Computed values

Q: What does HISS give for a Si-centred dangling bond with mixed Si₂Ge back-bonding near SiO2 on Si-strained Si0.5Ge0.5(001) (0.8 Å into the Si0.5Ge0.5 from interface 2, total charge 0, reaction: Si-H + NH3 → Si-NH2 + H2) (remark: one path at one site in one model; may include a change elsewhere in the stack; not checked against measurements)?
A: The energy of the reaction's starting structure, taking the isolated uncharged passivated site plus NH3 in vacuum as zero is 0.90 eV, the energy at the top of the reaction barrier, taking the isolated uncharged passivated site plus NH3 in vacuum as zero is 1.92 eV and the final-state energy relative to the isolated neutral passivated site and gas-phase NH3 is 0.88 eV.